Within r2SCAN + T-matrix and Boltzmann transport, an interstitial boron atom in 4H-SiC (polytype 4H, defect charge +3, defect conc. 1E20/cm3, excl. free-carrier scattering) (remark: this method missed its lab check on dopants that give free carriers; the defect's scattering is probably a little low) is found to have a lattice thermal conductivity perpendicular to the c axis at 300 K of 324 W/(m·K) and a lattice thermal conductivity along the c axis at 300 K of 275 W/(m·K).
Sb on Al's site in α-Al2O3 (R-3c) (neutral, averaged over directions) was studied in r2SCAN + T-matrix and Boltzmann transport (remark: this method missed its lab check; may not be converged in the phonon mesh), where its 300 K lattice thermal conductivity at a defect density of 1E17 cm-3 equals 39.5 W/(m·K), its lattice thermal conductivity at 300 K for a defect concentration of 1 × 10¹⁸ cm⁻³ equals 39.2 W/(m·K), its lattice thermal conductivity κl (300 K, 1e19 defects/cm³) equals 36.7 W/(m·K), its lattice thermal conductivity at 300 K for a defect concentration of 1 × 10²⁰ cm⁻³ equals 26.7 W/(m·K) and its lattice thermal conductivity (LTC) with 1 × 10^21 defects/cm^3 at T = 300 K equals 12.1 W/(m·K).
A tin-on-boron substitution in cubic BP (q = +1, no scattering by free electrons or holes) was studied in HSE06 (partly with r2SCAN force constants) + T-matrix and Boltzmann transport (remark: the same calculation in r2SCAN missed its lab check on dopants that give free carriers; from a small supercell, whose images affect the defect strongly), where its 300 K lattice thermal conductivity at a defect density of 1E17 cm-3 equals 528 W/(m·K), its lattice thermal conductivity at 300 K for a defect concentration of 1 × 10¹⁸ cm⁻³ equals 485 W/(m·K), its lattice thermal conductivity κl (300 K, 1e19 defects/cm³) equals 353 W/(m·K), its lattice thermal conductivity at 300 K for a defect concentration of 1 × 10²⁰ cm⁻³ equals 151 W/(m·K) and its lattice thermal conductivity (LTC) with 1 × 10^21 defects/cm^3 at T = 300 K equals 42.7 W/(m·K).